Computed values

RuWO4 (space group I41md) by HSE06 -> calculated direct gap Eg,dir 1.324 eV
InSnO3 (space group P-31m) by HSE12 -> calculated direct gap Eg,dir 2.837 eV, median ħω of optical transitions 8.282 eV
rhombohedral Ga₂Zn₃Se₆ (space group R3, rhombohedral), +2% (10-10) biaxial strain by GLLB-SC -> calculated direct gap Eg,dir 2.127 eV
2H-GaAs, -3% (11-20) biaxial strain by MN15 -> calculated direct gap Eg,dir 2.522 eV [observed: unstrained GaAs (F-43m): band gap = 1.43 eV (bulk)]
trigonal Al₄In₂As₅Sb (space group P3m1, trigonal), -0.5% (0001) biaxial strain by r²SCAN0 -> calculated direct gap Eg,dir 2.115 eV
orthorhombic Mg₂CdSSe₂ (space group Imm2, orthorhombic) by HSE06 -> calculated direct gap Eg,dir 3.077 eV
tetragonal MnNa₂SiSe₄ (space group P-4, tetragonal) by GW (G₀W₀@r²SCAN) -> calculated direct gap Eg,dir 3.167 eV
triclinic BiScSe₃ (space group P-1, triclinic) by r²SCAN -> calculated direct gap Eg,dir 1.613 eV